Calculated properties

r2SCAN meta-GGA run on ErAu₃Al₇ (R3̄c) finished: mean interband ε2 from 800 to 2500 nm = 24